Compound	Symmetry	Theory	Incompressibility [GPa]
MnFeTe2	P-3m1	PET-OMat-S (machine-learned potential)	54
Ge₂NBr	Pmn2₁	rVV10	28
ScYN₂	P4/mmm	GGA-PBE	174
GaInSe₂	P6₃mc	PBE+D3(BJ)	29
Sn2GeSi3N8	Pm	PET-OMat-S (machine-learned potential)	171
Pt₈Co₅Fe₃	Amm2	MACE-MPA-0 (machine-learned potential)	224
SnHfS₄	P2₁	PET-OMAD-S (machine-learned potential)	79
Al₃CuCo	P3m1	LDA	140
Mg2La12InPb	P1	PET-OMat-S (machine-learned potential)	31
Zn₃Cd₂MgO₆	P31m	GGA-PBE	111
Al₅InAs₆	P3̄m1	GGA-PBE	76
Si₃SnC₂	P321	LDA	144